wurtzite Zn0.67Mg0.33O(0001) sandwiched between short-circuited B-terminated TiB2(0001) electrodes, 8 cation layers, cation-ordered alloy with the minority species in zigzag chains, AlB2-structured TiB2 strained into lattice match with the film, sharp-interface monodomain model by r²SCAN+rVV10 (remark: not checked against measurements; the electrode is strained by up to 7.3%; an electrode reconstructed; carriers spilled into the film in r2SCAN+rVV10, so barriers and fields reflect a pinned band edge, not the interface) -> out-of-plane zero-field polarization of the structure in the film's middle (counted from the layered hexagonal structure) 88.6 μC/cm², electric displacement field in the film's middle 93.3 μC/cm²
a-In-Zn-O (cation ratio In:Zn = 1:2), O atom (bonded to 3 Zn; 1.52 Å from the defect) at interstitial H (charge +1; as a hydroxyl; nearest metals Zn at 2.3 Å, Zn at 2.4 Å, Zn at 2.6 Å, Zn at 2.6 Å and Zn at 2.6 Å) by r2SCAN meta-GGA (remark: not checked against measurements; a learned potential made the glass; without the cell's charged background, about 0.2 eV higher per unit of positive charge; with the core hole its sign may differ) -> initial-state O 1s binding-energy shift (relative to its element's mean in the defect-free film) 0.26 eV, initial-state O 1s binding-energy shift (relative to the same atom without the defect) 0.65 eV
Ru [P63/mmc], H-O pair (interstitial H and interstitial O), 96-site supercell, 2.44 Å apart, sharing 2 host neighbours, H beside 6 Ru, O beside 4 Ru by r2SCAN meta-GGA -> change in the relaxation volume on pairing -0.1 Å³, largest displacement of a host atom 0.39 Å, Bader charge of H -0.21 e, shortest H-Ru distance 1.89 Å, Bader charge of O -0.96 e, shortest O-Ru distance 1.87 Å
F-43m ZnTe with [I_Te] = 1.1×10²¹ cm⁻³ (6.25% of Te sites), neutral dopant repeated periodically, cell clamped at the dopant-free r2SCAN+rVV10 lattice, SO coupling ignored by TASK on r²SCAN geometries (remark: not checked against measurements) -> band velocity relative to the undoped band's (corrected for the array's band folding, at the Fermi surface) 0.97, spectral weight kept by the unfolded band (at the Fermi surface) 95 %, share of the band on I (at the Fermi surface) 3.8 %, share of the band on the replaced atom before doping (at the Fermi surface) 2.9 %
a-Ga-Zn-O (cation ratio Ga:Zn = 1:1), O atom (bonded to 4 Zn; 3.91 Å from the defect) at interstitial H (charge -1; as H on metal; nearest metals Ga at 1.5 Å, Zn at 2.8 Å, Zn at 2.9 Å, Ga at 3.1 Å and Ga at 3.2 Å) by HSE06 on r²SCAN geometries (remark: such values missed their lab check; a learned potential made the glass; usually not the lowest form at this charge) -> quadrupole coupling C_Q of ¹⁷O 2.29 MHz
wurtzite beryllia, B_Be center, overall spin moment 1 μB when the defect charge is -2, 0 μB when it is -3, metastable arrangement when it is -3 by DD-r²SCAN (remark: it has rearranged away from the named sites; one charge is never the lowest (negative U); such barriers missed their lab check, and real ones can be far lower) -> classical capture barrier from the configuration-coordinate curves (electron capture at charge -2) 0.00 eV, Marcus capture barrier (electron capture at charge -2) 0.00 eV
gaseous SeO(OH), name: hydroxooxoselenium by binary-encounter-Bethe (BEB) theory on G0W0 levels//ωB97X-D3(BJ) (remark: not checked against measurements) -> total electron-impact ionization cross section at 10 eV 0.0524 Å², total electron-impact ionization cross section at 12 eV 0.225 Å², total electron-impact ionization cross section at 15 eV 0.835 Å², total electron-impact ionization cross section at 20 eV 2.31 Å², total electron-impact ionization cross section at 30 eV 4.51 Å², total electron-impact ionization cross section at 50 eV 6.55 Å²
tantalum disilicide (TaSi2) [P6222], La_Si center, rich limits from the elemental reference phases or the onset of spontaneous vacancy formation, neglecting secondary compound phases by optB86b-vdW on r²SCAN geometries (remark: not checked against measurements) -> solution energy (Ta-rich, La from bulk La) 4.00 eV, solution energy (Si-rich, La from bulk La) 4.68 eV